First-principles data

hydroxylated monoclinic HfO2(001), with 7.6 bridging OH per nm², F atom (in F5Mo; bonded to Mo; accepting an H bond from O; one of 4 alike) of reacted MoF6 (split into F5MoO (with O from the slab, on Hf) and F (on Hf)), coverage 0.95 per nm² by r²SCAN+rVV10 (remark: other products may be lower) → bond length d(F-Mo) 1.88 Å, H···A hydrogen-bond length (accepted from O) 1.86 Å, vertical distance above the highest heavy atom of the adsorbate-free surface 2.4 Å